Simulation summary

Zr₂TaS₆ (C2/m), sheet, 2 layers / rVV10 / work function 5.42 eV
K₂CuO₂ (I4/mmm), (110) slab, 10.9 Å film / PBEsol+U / work function 3.70 eV
half-Heusler MgCuSb, (110) slab, 10.9 Å film / DFT (PBEsol) / work function 4.10 eV
CaRu₂As₂ (I4/mmm), (100) slab, 6.2 Å film / HSE06 hybrid DFT / work function 4.13 eV